Calculations on Th₂Zr₃B₁₀ (No. 191) with phonons alone in r2SCAN, at 300 K yield an electron MFP at room temperature from r²SCAN of 36.1 nm.
Calculations on HfTaRe₂ (No. 225) with phonons alone in r2SCAN, at 300 K yield an electron MFP at room temperature from r²SCAN of 16.2 nm.
Calculations on Ni4Be3Si3 (P3m1) with phonons alone in r2SCAN, at 300 K yield an electron MFP at room temperature from r²SCAN of 19.0 nm.
With phonons alone in r2SCAN, at 300 K, we obtain for Zr₄C₃O (No. 221) an electron MFP at room temperature from r²SCAN of 7.5 nm.